Calculated properties

With PBEsol on HSE06 geometries, we obtain for the complex formed by a carbon substitutional on silicon and a hafnium substitutional on silicon in beta-trisilicon tetranitride (charge +1, spin 1/2, about C1 symmetry, nucleus: Si with 4 N at 1.73 to 1.74 Å, 1.73 Å from the atom with the most spin) a net spin on the atom (in its Voronoi cell) of 0.010 electrons.
With rev-vdW-DF2, we obtain for an ordered monolayer of the phosphonic acid C4H11O3P (R-PO(OH)2 → RPO3H* + ½ H2, R = butyl) on bare Cu(110) substrate (Γ = 3.19 molecules nm⁻², 2/cell) (remark: not checked against measurements; a thicker slab binds a little more weakly) a reaction energy per molecule (from the uncoated surface and the gas, negative if favourable) of -2.12 eV and a reaction energy per area (from the uncoated surface and the gas, negative if favourable) of -6.8 eV/nm².
With LAK on r2SCAN geometries, we obtain for an O atom (bonded to 4 In at 2.07 to 2.33 Å) in amorphous In-Ga-Zn oxide (In:Ga:Zn = 10:1:1) (defect-free, quenched sample 6) (remark: such values missed their lab check; a learned potential made the glass) a quadrupole coupling C_Q of ¹⁷O of 1.42 MHz.
With ωB97M-V/SMD//B3LYP-D4, we obtain for the TS for Al-N bond rupture in Al(NH2)2(NH3)-NHAl(NH2)2(NH3) (cluster model of AlN) by aqueous OH⁻ (3 further explicit waters, etchant at 1 mol/L, hydrolysis; at this point: Al-N breaks) a Al-N Wiberg bond order (bond to the leaving group) of 0.07, an intrinsic atomic orbital charge on the central Al of 1.38 e and an intrinsic atomic orbital charge on the leaving N of -1.08 e.
With DD-PBE0 on HSE06 geometries, we obtain for the complex formed by germanium on a lattice site and magnesium on a lattice site in cubic diamond (carbon) (charge +1, spin 1/2, about Cs symmetry, nucleus: C with 3 C at 1.47 to 1.60 Å and 1 Mg at 1.86 Å, with the most spin) an isotropic ¹³C hyperfine coupling a of 58.4 MHz, an axial ¹³C hyperfine coupling b (A∥ = a + 2b) of 39.6 MHz and a net spin on the atom (in its Voronoi cell) of 0.325 electrons.
Calculations on hydrogen adatom on Si-terminated WSi2(112) (tetragonal) bearing 9.6 preadsorbed CO groups per square nanometre (1.24 nm² surface supercell) with rev-vdW-DF2 (remark: the surface itself rearranges; the layer rearranges into a lower form than its reference; the search may have missed a lower arrangement of the layer; may include a further rebuilding of the surface; the layer is metastable) yield a net Bader charge on the adsorbate of -0.57 e, a work function change on adsorption of 0.08 eV and a highest harmonic wavenumber of the adsorbate of 2121 cm-1.
With r2SCAN+rVV10, we obtain for Hf0.5Zr0.5O2 (polar orthorhombic, No. 29) doped with Si and Ce on 3.12% and 3.12% of the cation sites respectively (cell and ions relaxed to zero stress, single Hf15Zr15SiCeO64 SQS cell) (remark: not checked against measurements) a Hill bulk modulus of 214 GPa and a Hill shear modulus of 108 GPa.
With HSE06-D3(BJ)//r2SCAN+rVV10 with a CCSD(T) cluster correction, we obtain for the reaction GeH3SiH3(g) + H* → GeH3* + SiH4(g) (exchange with a surface group; the molecule's Ge atom gives one of its own H atoms to the leaving group, and takes the surface's) at a surface Si atom on H-covered Si(110) (1.25 nm² cell) (remark: not checked against measurements) an adsorption energy before reaction (negative if bound) of -0.31 eV, a reaction energy (from the separated reactants to the separated products) of -0.31 eV, a reaction energy (from the separated reactants to the adsorbed products, before desorption) of -0.52 eV and a desorption energy of the gaseous product of 0.21 eV.
Calculations on an In atom (neighbours O at 2.11, 2.19, 2.24, 2.39 and 2.45 Å; H at 1.77 Å; nearest metal In at 3.30 Å; 1.77 Å from the defect) at an O vacancy holding two H (charge 0; as two H on metals; the missing O was bonded to 2 In and 1 Zn; nearest metals Zn at 1.9 Å, In at 2.2 Å, In at 2.4 Å, Zn at 3.2 Å and In at 3.4 Å) in amorphous indium-zinc oxide (5:1 In:Zn) with HSE06 ΔSCF on r2SCAN geometries (remark: not checked against measurements; a learned potential made the glass; the structure isn't a minimum in HSE06) yield a core-level In 3d binding-energy shift (relative to its element's mean in the defect-free film) of -0.07 eV.
Calculations on the surface reaction Ta(CH3)NCl2* → TaNCl2* + CH3* on the N termination of ε-phase TaN(10-11) with optB88-vdW//rev-vdW-DF2 (remark: the same calculation in rev-vdW-DF2 missed its lab check; an earlier saddle may be higher) yield an activation barrier from the adsorbed reactant of 0.56 eV.
Calculations on the band of the Si-O stretch of OH bonded to Si (mixed with the bend of OH bonded to Si; motion of the slab's own bonds; 5 modes per cell) at the reacting site before the step O-H* + Hf(MeCp)2Me(OMe) → O-Hf(MeCp)Me(OMe)* + MeCpH on (101) surface of α-cristobalite SiO2 with 4.9 Q³ silanols/nm² (1.6 nm² supercell) with r2SCAN+rVV10 (remark: such values missed their lab check in r2SCAN+rVV10) yield a harmonic wavenumber of the band's lowest mode of 891 cm-1 and a harmonic wavenumber of the band's highest mode of 957 cm-1.
With r2SCAN, we obtain for the complex formed by a nitrogen substitutional on arsenic and a tin substitutional on gallium in zinc-blende gallium monoarsenide (lowest-energy structure taken separately for each charge) a relaxation volume (charge -1, Fermi level at the valence band top) of -9.5 Å³, a relaxation volume (charge -1, Fermi level at the conduction band bottom) of -27.3 Å³, a slope of the formation energy with tensile biaxial strain in the (001) plane (charge -1, Fermi level at the valence band top) of 49 meV/%, a slope of the formation energy with tensile strain under uniaxial stress along [110] (charge -1, Fermi level at the valence band top, minimum over orientations) of -30 meV/% and a slope of the formation energy with tensile strain under uniaxial stress along [110] (charge -1, Fermi level at the valence band top, maximum over orientations) of 79 meV/%.
With r2SCAN+rVV10, we obtain for tetragonal (P4mm) BaTiO3(001) sandwiched between short-circuited Pt(001) electrodes (BaO-terminated film, 17 cation planes, fcc Pt electrodes clamped to the film lattice, abrupt monodomain model, top interface with a full layer of La on the outermost cation sites, polarization pointing into the bottom interface) (remark: not checked against measurements) an out-of-plane zero-field polarization of the structure in the film's middle of 36.1 μC/cm², an electric displacement field in the film's middle of 36.5 μC/cm², an out-of-plane strain in the film's middle (relative to the bulk at the same in-plane lattice) of 0.1 % and a mean out-of-plane polar cation-anion offset in the bulk of 0.14 Å.
Calculations on a gold substitutional on aluminum in 2H-aluminium nitride (M_tot = 2 μ_B at q = 0, M_tot = 1 μ_B at q = -1) with HISS (remark: such barriers missed their lab check, and real ones can be far lower) yield a Marcus capture barrier (hole capture at charge -1) of 1.33 eV.
Calculations on an N atom (in C6H18N3Si; bonded to 2 C and Si) of reacted SiH(NMe2)3 (split into C6H18N3Si (on Ta) and H (on Ta)) on adsorbate-free Ta(110) (at a coverage of 0.81/nm²) with r2SCAN ΔSCF on r2SCAN+rVV10 geometries (remark: not checked against measurements; other products may be lower) yield a core-level N 1s binding-energy shift (relative to N bonded to 2 C and Si in gaseous SiH(NMe2)3, after adding the adsorbate-free surface's work function) of -0.35 eV, an initial-state part of the N 1s shift (relative to N bonded to 2 C and Si in gaseous SiH(NMe2)3, after adding the adsorbate-free surface's work function) of 1.54 eV and a final-state (screening) part of the N 1s shift (relative to N bonded to 2 C and Si in gaseous SiH(NMe2)3, after adding the adsorbate-free surface's work function) of -1.89 eV.
With DD-r2SCAN, we obtain for a copper vacancy defect in cuprite (red copper oxide) (net magnetization 1 μB (q = 0), 0 μB (q = -1), metastable geometry for q = 0) (remark: such values missed their lab check) an effective phonon energy (charge 0, along the 0/-1 configuration coordinate) of 10 meV, a relaxation energy (charge -1, from the geometry of charge 0) of 0.07 eV, a Huang Rhys factor (charge -1, from the geometry of charge 0) of 3.4, an effective phonon energy (charge -1, along the 0/-1 configuration coordinate) of 11 meV and an emission width at 0 K (electron capture at charge 0) of 0.13 eV.
Calculations on the reaction AlH(CH3)2* → Al(CH3)2* + H* on Al-terminated RuAl(100) precovered with 1.9 dmbd per nm² (1.61 nm² cell, dmbd: 2,3-dimethylbutadiene) with optB88-vdW//rev-vdW-DF2 (remark: the same calculation in rev-vdW-DF2 missed its lab check on clean surfaces' barriers; the program warned about an electronic state) yield a reverse activation barrier from the separately adsorbed products of 0.87 eV.
Calculations on the reaction Si-Si + HBr → Si-Br + H-Si of one molecule with one Si-Si bond in a-Si:H with 10 at.% H (H12Si108 model) (local geometry of one bond chosen for a low-lying saddle point: length 2.33 Å, target Si attached to 4 Si, departing Si attached to 4 Si at 89°, 111° and 134° relative to the bond) with PBE0-D3(BJ) on r2SCAN+rVV10 geometries (remark: barely checked against measurements; a learned potential made the glass; other bonds change too; some cells of the glass have a lower form; probably about 0.2 eV too low, to judge by coupled cluster on molecules; the attacked bond doesn't fully break) yield a transition-state energy (relative to the free gas and the empty glass) of -0.13 eV.
With HSE06, we obtain for interstitial H in the HfO2/Si(001) interface region (0.7 Å into the amorphous HfO2 from interface 1, the upper (001) face of Si against HfO2, bonded to 1 O at charge +1, bonded to 1 Hf + 1 Si at charge -1) (remark: one site in one model; its depth differs with its charge) a net spin moment (charge state +1) of 0.00 μB, a length of the H atom's shortest bond, to O (charge state +1) of 0.965 Å and an intrinsic atomic orbital (IAO) charge of the H atom (charge state +1) of 0.38 e.
With r2SCAN on HSE06 geometries, we obtain for the complex formed by an aluminum substitutional on silicon and a phosphorus substitutional on silicon in sinoite (disilicon dinitride oxide) (charge -1, spin 1/2, about C1 symmetry, nucleus: Si with 1 O at 1.62 Å and 3 N at 1.70 to 1.72 Å, 3.03 Å from the atom with the most spin) (remark: this charge is never the stable one) a net spin on the atom (in its Voronoi cell) of 0.011 electrons.
Calculations on the complex formed by an oxygen substitutional on phosphorus and a silicon substitutional on gallium in cubic gallium monophosphide (charge +1, spin 1/2, about Cs symmetry, nucleus: P with 4 Ga at 2.33 to 2.38 Å, 2.33 Å from the atom with the most spin, mean of 2 alike) with DD-PBE0 on HSE06 geometries (remark: this charge is never the stable one; the isotropic part lacks core polarization) yield an isotropic ³¹P hyperfine coupling a of 27.5 MHz and an axial ³¹P hyperfine coupling b (A∥ = a + 2b) of 9.68 MHz.
With r2SCAN on HSE06 geometries, we obtain for a technetium substitutional on zirconium in m-zirconium(IV) oxide (charge -3, spin 1, about C1 symmetry, nucleus: O with 1 Tc at 1.98 Å and 2 Zr at 1.99 to 2.11 Å, 1.98 Å from the atom with the most spin) (remark: this charge is never the stable one; the ground state is unsure) a quadrupole coupling eQVzz/h of ¹⁷O of -1.47 MHz and a net spin on the atom (in its Voronoi cell) of 0.107 electrons.
With HSE06, we obtain for a zinc substitutional on silicon in zinc-blende GeSi (an ordered alloy, charge -1, spin 1/2, about Cs symmetry, nucleus: Si with 4 Ge at 2.40 to 2.41 Å, 6.08 Å from the atom with the most spin) (remark: probably depends on the cell's size; the isotropic part lacks core polarization) a principal ²⁹Si hyperfine value (smallest in size) of -4.08 MHz, a principal ²⁹Si hyperfine value (middle in size) of -4.22 MHz and a principal ²⁹Si hyperfine value (largest in size) of -15.2 MHz.
Calculations on hexagonal titanium disilicide (P6_222) (C40-type structure, fully relaxed shear deformation in the (0001)[-12-10] system) with r2SCAN (remark: past the first instability in r2SCAN) yield a lowest phonon frequency (of the zone-centre optical modes, negative if imaginary, at 27% shear strain) of 2.93 THz.